With rev-vdW-DF2 in Quantum ESPRESSO on VASP's geometries, we obtain for a bilayer of GaSe-type In2SSe (S-In-In-Se from the bottom) midway between AbbA BccB and AbbA CaaC stacking (site letters run upward through the stack, cations lowercase and anions uppercase) (remark: not checked against measurements; sensitive to the choice of valence shells) a ΔE vs. AbbA BccB stacking of 19.26 meV per unit cell.